DFT results

[HSE06+D3(BJ)] WMoAs2Br2 (space group P3m1): calculated largest spacing between adjacent energy levels near the Fermi level = 1.060 eV, calculated occupied-unoccupied gap = 1.060 eV
[HSE06] LaCo2Zn5 (space group Immm), (010) surface plane, 10.8 Å thick film: calculated bandgap energy = 0.0 eV
[HISS] Co6Al5Ge (space group Cmmm), copper substitutional on cobalt (14-fold site), 5.56% Cu-doped: near-Fermi-level density of states (DOS, window half-width ≈ 0.4 eV) = 0.256 states/eV per atom, spin polarisation in the vicinity of the Fermi level = -14.80 %, total spin magnetic moment of the cell = 15.72 Bohr magnetons, largest on-site spin moment = 1.337 Bohr magnetons
[PBEsol] HfWSi (space group Pnma), Sn substituting for Si, 1 in 8: ΔE_sub = 2.2 eV
[PBEsol] TiNb3Mo4 (space group Pmmm), V substituting for Nb (site 1 of 2), 1 in 12: near-Fermi-level density of states (DOS, window half-width ≈ 0.4 eV) = 0.934 states/eV per atom
[PBEsol] BaSrLa2Ni2O8 (space group Amm2): calculated bandgap energy = 0.0 eV
[HSE06] KNaC2 (space group Pnma): calculated bandgap energy = 5.5 eV
[r2SCAN] CsScS2 (space group R3m), (11-20) surface, 5.7 Å film: calculated bandgap energy = 1.9 eV